Calculations on the reaction O-H* + O-Hf(NEt2)3* → (O)2Hf(NEt2)2* + HNEt2 (later ligand exchange; following O-H* + Hf(NEt2)4 → O-Hf(NEt2)3* + HNEt2; the grafted Hf is bonded to one O of the surface) on amorphous SiO2 surface bearing 4.1 OH groups per nm² (lateral cell area of 1.45 nm²) with ωB97M-V//r2SCAN+rVV10 (remark: not checked against measurements; one patch of a glass that a learned potential made) yield a best-site reaction energy, products separated of -0.21 eV.
Calculations on the reaction [C2H5O]* + Hf(NMe2)4 → NMe2* + [C2H5O]Hf(NMe2)3 (Hf(NMe2)4 = tetrakis(dimethylamido)hafnium) at a full inhibitor layer of ethanol (bound by EtOH + OH* → C2H5O* + H2O; 4.1 per nm²), less one molecule per cell, on amorphous TiO2 with 4.1 OH per nm² (1.46 nm² cell) with rev-vdW-DF2//r2SCAN+rVV10 (remark: not checked against measurements; one patch of a glass that a learned potential made) yield an energy of the separated products relative to the separated reactants of 0.00 eV.
With r2SCAN on r2SCAN+rVV10 geometries, we obtain for the reaction Si-H + HF → Si-F + H2 of one molecule with one Si-H bond in amorphous hydrogenated silicon with 10 at.% hydrogen content (simulated as H12Si108) (at a 1.5 Å bond chosen as representative, where the Si under attack has one H neighbor at 1.50 Å and three Si at 2.35, 2.36 and 2.36 Å, and the leaving H is bound to 1 Si) (remark: the same calculation in r2SCAN+rVV10 missed its lab check on reaction energies; a learned potential made the glass; some cells of the glass have a lower form) a ΔE_rxn (vs. free molecule + empty glass, by-product removed to the gas phase, negative = favourable) of -0.95 eV.
Calculations on the reaction MoO2Br2 → MoOBr2* + O* at a full inhibitor layer of acetylacetone (enol) (bound by Hacac → C5H7O2* + ½ H2; 3.3 per nm²) on clean Mo(110) surface (slab cell with a surface area of 1.54 nm²) with r2SCAN+rVV10 (remark: not checked against measurements) yield an adsorbed-product state energy with respect to the isolated reactants of -1.77 eV.
With RPBE//rev-vdW-DF2, we obtain for the reaction Ru(tmm)(CO)* → Ru(tmm)* + CO* on Ru(0001) (tmm: trimethylenemethane) (remark: this method puts whole depositions too far uphill) a ΔE of reaction with adsorbates at infinite separation of 0.16 eV.
With RPBE//r2SCAN+rVV10, we obtain for the ligand transfer F* + Al(CH3)3 → CH3* + AlF(CH3)2, which hands CH3 to a top Ga atom (originally bonded to 5 F) on GaF3(01-12) at its fivefold site (2.01 nm² cell) (remark: not checked against measurements) a net reaction energy including product desorption, relative to the separated reactants of -0.48 eV, a ΔE_rxn (separated reactants → adsorbed products, before desorption) of -0.99 eV and an E_des of the gaseous product of 0.52 eV.
Calculations on the reaction N-H* + Ru(EtCp)(dmpd) → N-Ru(dmpd)* + EtCpH (Ru(EtCp)(dmpd) = (2,4-dimethylpentadienyl)(ethylcyclopentadienyl)ruthenium) at a full inhibitor layer of acetic acid (bound by AcOH + NH2* → C2H3O2* + NH3; 4.3 per nm²), less one molecule per cell, on NH2/NH-terminated amorphous Si3N4 (4.3 NH2/nm², 4.3 NH/nm²) (slab cell with a surface area of 1.16 nm²) with HSE06-D3(BJ)//r2SCAN+rVV10 (remark: not checked against measurements; its edge-sharing tetrahedra may be unusually reactive; one patch of a glass that a learned potential made; the slab has a lower form) yield an energy of the separated products relative to the separated reactants of 1.83 eV.
With rev-vdW-DF2, we obtain for the reaction Al(C2H5)2(acac)* → Al(C2H5)(acac)* + C2H5* on Al/Ir-terminated IrAl(110) (acac: acetylacetonate) (remark: this method puts whole depositions too far uphill; a bond is so stretched that an adsorbate may be little more than its pieces) a ΔE of reaction with adsorbates at infinite separation of -0.78 eV.
With RPBE//rev-vdW-DF2, we obtain for the reaction tmeda* → CH3N(CH3)CH2CHN(CH3)CH3* + H* on Co(0001) (tmeda: tetramethylethylenediamine) (remark: not checked against measurements) a ΔE of reaction with adsorbates at infinite separation of 0.01 eV.
With RPBE//rev-vdW-DF2, we obtain for the decomposition of adsorbed CH3OH to adsorbed CH2OH and adsorbed H on the nitrogen-terminated (10-11) face of ε-TaN (remark: not checked against measurements) a ΔE of reaction with adsorbates at infinite separation of -0.36 eV.
With RPBE//rev-vdW-DF2, we obtain for the step from cyclo[CCCH2CHCHCHCH2CH]* and O* (initial state) to cyclo[CCCH2CHCHCCH2CH]* and OH* (final state) on the Rh(111) facet (remark: not checked against measurements) a ΔE of reaction with adsorbates at infinite separation of 0.42 eV.
With rev-vdW-DF2//r2SCAN+rVV10, we obtain for the etch step *WF + *F → WF2(g) (the W is an adatom, and takes F from the terrace) on (110) surface of tungsten carrying 0.9 F per nm² on the terrace (A = 1.13 nm² per surface cell) (remark: not checked against measurements; its electronic state is in doubt) a net reaction energy after product desorption of 5.97 eV and an E_des of the gaseous product of 6.21 eV.